DFT results

Crystal & System & Theory & Isotropic ¹³C hyperfine coupling constant [MHz] & Anisotropic ¹³C HFC A_aniso (A∥ = A_iso + 2A_aniso) [MHz] & Voronoi spin population of the atom [electrons] \\
\hline
4H-SiC & C_{Si}–V_{Si} center, 4H polytype, charge -1, spin 3/2, on the hexagonal site of Si and the quasi-cubic site of Si, about Cs symmetry, nucleus: C with 3 Si at 1.83 Å, 3.63 Å from the atom with the most spin & DD-PBE0 on HSE06 geometries & 43.3 & 15.3 & 0.528 \\